DFT results

compound  space group  system  functional  binding energy (positive if they attract) (Ca_La(-1) + Hf_Al(+1) → Ca_La–Hf_Al(0)) [eV]
rhombohedral LaAlO3  R-3c  Ca on La's site next to Hf on Al's site  r²SCAN  0.25